Computed values

Crystal & Symmetry & System & Theory & Remark & Result \\
\hline
AlN & - & Na-for-Al substitution (NaAl), total spin moment of 2 μB in the 0 charge state and 1 μB in the -1 charge state, with a metastable structure in the -1 charge state & HISS & - & configuration-coordinate difference ΔQ between the q = 0 and q = -1 equilibrium geometries 1.26 amu^½ Å; peak atomic displacement for the 0/-1 charge-state pair 0.13 Å \\
entrance-channel complex of the protolysis Al(CH$_3$)$_2$Cl(g) + CH$_3$C(O)OH(g) → Al(CH$_3$C(O)O)(CH$_3$)$_2$(g) + HCl(g) & - & singlet state & ωB97X-D3(BJ) & - & scissile Al–Cl bond distance 2.22 Å; Mayer bond index of the Al-Cl bond that the reaction cleaves 0.83; scissile H–O bond distance 1.01 Å; Mayer bond index of the H-O bond that the reaction cleaves 0.84; r(Al–O) for the bond made in the reaction 1.92 Å; Al–O Mayer BO (bond made in the reaction) 0.53 \\
a free-standing (001) film of 6 cation layers cut from polar orthorhombic (Pca21) Hf0.5Zr0.5O2 & - & polar axis c, Hf and Zr in alternate planes, 1×2 cell, with 2 × (OH⁻ added on the positive face and H⁺ added on the negative face), doped with 1 La for Hf and 1 F for O per 53 Å² cell, dopants in the outermost cation layer at the polarization's positive face & PBEsol on r2SCAN+rVV10 geometries & the same calculation in r2SCAN+rVV10 missed its lab check; includes a lasting rearrangement of the host with the dopants in the middle; includes a rearrangement of a face with the dopants in the middle & ΔE$_{seg}$ referenced to the film's central layers (negative if exothermic) -1.333 eV per La \\
monoclinic HfO$_2$ & P2$_1$/c, No. 14 & Ba-for-Hf substitution next to interstitial F (Ba$_{Hf}$–F$_{i}$), q = -3, 3-fold coordinated O site, host O–Hf bond lengths 2.04–2.14 Å & DFT (r2SCAN) & - & net Bader charge of one oxygen atom located 3.0 Å from the center of the defect, for the higher-valued of 2 kinds of site there -1.27 e; Bader partial charge q on one oxygen atom lying 3.1 Å from the defect center -1.34 e; Bader partial charge q on one oxygen atom lying 3.2 Å from the defect center -1.33 e; Bader partial charge q on one oxygen atom lying 3.3 Å from the defect center -1.26 e; Bader partial charge q on one oxygen atom lying 3.5 Å from the defect center -1.35 e; Bader partial charge q on one hafnium atom lying 3.5 Å from the defect center 2.66 e \\
the reaction Ir(EtCp)(chd)* + H* → Ir(chd)* + EtCpH* on Ir(211) & - & EtCpH: 1-ethylcyclopentadiene, chd: 1,3-cyclohexadiene & RPBE//rev-vdW-DF2 & this method puts whole depositions too far uphill; an adsorbate's ring lies on the surface, and has nearly left its metal & ΔE$_{rxn}$ (species adsorbed separately) -1.36 eV \\
amorphous Al$_2$O$_3$ MIM capacitor with Mo(110) electrodes & - & Al atom (bonded to 4 O at 1.75 to 1.82 Å; 3.1 Å into the amorphous Al2O3 from the electrode's outer plane) in a stack & r2SCAN ΔSCF & atoms' shifts narrowly missed their lab check; one small model of the interface; the stack has a lower, rebuilt form; the oxide's binding energies are probably too high & Al 2p BE (vs. E$_F$, calibrated to one measured line) 75.32 eV \\
amorphous Ga-Zn mixed oxide with a molar Ga-to-Zn ratio of 1:1 & - & O atom (bonded to 3 Ga and 1 Zn; to 2 Ga and 2 Zn without the defect; 3.92 Å from the defect) at an O vacancy holding two H (charge +2; as one H on metal and a hydroxyl; the missing O was bonded to 2 Ga and 1 Zn; nearest metals Ga at 1.5 Å, Zn at 2.4 Å, Ga at 2.5 Å, Zn at 3.1 Å and Zn at 3.3 Å) & HSE06 on r2SCAN geometries & such values missed their lab check; a learned potential made the glass & oxygen-17 quadrupolar coupling C_Q 2.76 MHz \\
Hf-substituted R3m InGaZnO$_4$ (Zn-site fraction 4%, dopant density 4.9×10²⁰ cm⁻³) & - & Ga and Zn on separate crystal planes, periodically arranged neutral dopants, cell fixed to the undoped r2SCAN one, spin-orbit interaction omitted & LAK on r2SCAN geometries & the same calculation in HSE06 missed its lab check & Fermi energy measured from the top of the valence band 3.073 eV; increase in the optical absorption threshold energy 1.105 eV; optical (conductivity) effective mass of electrons 0.416 m_e; Drude plasma frequency 1.80 eV \\
β-Ga2O3 & C2/m & interstitial O, net spin 1 μB at charge -1 and 0 μB at charge -2, in a metastable form at charge -2 & r2SCAN + one-dimensional multiphonon theory with HSE06 coupling & one charge is never the lowest (negative U); a lower electronic state was found; the carrier changes its orbital on the way; the host also self-traps holes; from an extrapolated curve; other routes probably dominate; near or past the s-wave limit, so it only shows fast capture; such values missed their lab check badly, and real capture can be far faster & σ$_p$ (direct multiphonon, 300 K, q = -2) 4e-14 cm² \\
GaAs & F$\bar{4}$3m, No. 216 & interstitial F at the As core of the 60° perfect dislocation, Burgers vector 1/2⟨110⟩, line along ⟨110⟩, glide plane (111), core structure: glide set, with a 5/7 ring and a single period, one defect per 16.0 Å of line & DFT (r2SCAN) & this method missed its lab check in Si; includes the potential of a charged line, which depends on the cell & binding energy to the dislocation (positive = attractive) at a Fermi level 0.16 eV above the VBM 1.38 eV; binding energy to the dislocation (positive = attractive) at a Fermi level 0.72 eV above the VBM 0.51 eV \\
aluminum on the silicon site near the interface of Si$_3$N$_4$ on polar-face Al$_{0.25}$Ga$_{0.75}$N & - & 2.6 Å into the amorphous Si3N4 from interface 1, the metal face, (0001), of Al0.25Ga0.75N against Si3N4, at a site bonded to 4 N, Fermi level at the VBM of Al0.25Ga0.75N, against fcc Al and Si & HISS & one site in one model; the defect moves or rebonds away from this site; a hybrid's energy for a metal is a doubtful reference; not checked against measurements & E$_{form}$(q = 0) 1.77 eV; E$_{form}$(q = -1) 3.07 eV \\
gaseous TiCpH & - & name: (cyclopentadienyl)hydridotitanium & binary-encounter-Bethe (BEB) theory on G0W0 levels//ωB97X-D3(BJ) & not checked against measurements & total ionisation cross section σ$_{ion}$ for 50 eV electrons 15.9 Å²; total ionisation cross section σ$_{ion}$ for 70 eV electrons 16.6 Å²; total ionisation cross section σ$_{ion}$ for 100 eV electrons 16.1 Å²; total ionisation cross section σ$_{ion}$ for 200 eV electrons 12.7 Å²; total ionisation cross section σ$_{ion}$ for 500 eV electrons 7.45 Å²; total ionisation cross section σ$_{ion}$ for 1000 eV electrons 4.52 Å² \\